{"formula": "HfTi3N4", "sg": "C2/m", "case": "-1.2% biaxial strain in the (100) plane", "xc": "DFT-PBEsol", "volume per atom [Å^3/atom]": 9.7}
{"formula": "SnGe3Si2N8", "sg": "Pm", "case": "+1.5% shear strain between [001] and [010]", "xc": "DFT-PBE", "electron band mass [m_0]": 0.30}
{"formula": "InSc₃N₄", "sg": "Pmm2, #25", "xc": "DFT-PBE", "remark": "doubtful", "mean electronic dielectric constant ε∞": 7.452, "static refractive index n(0) averaged over directions": 2.730}
{"formula": "Mn₇FeNi₈", "sg": "Fmmm, #69", "xc": "DFT-PBEsol", "density of states N(E) averaged over approximately EF ± 0.4 eV [states/eV per atom]": 0.841, "spin polarisation near the Fermi level [%]": -47.38, "largest local magnetic moment (spin contribution) [μ_B]": 3.469}
{"formula": "Bi2FeAlO6", "sg": "P4/mmm", "xc": "DFT (r2SCAN)", "total magnetic moment per atom [μB per atom]": 0.47}
{"formula": "Al₃B₅N₈", "sg": "C2, #5", "case": "+3% biaxial strain in the (100) plane", "xc": "HSE06@PBE", "calculated direct band gap [eV]": 4.242}
{"formula": "KSrCO₃F", "sg": "P6̄m2, #187", "xc": "DFT-PBEsol", "electron band mass [m_0]": 0.59}
{"formula": "GaAlNP", "sg": "Pmm2, #25", "xc": "PET-OMat-S (machine-learned potential)", "bulk modulus B [GPa]": 111}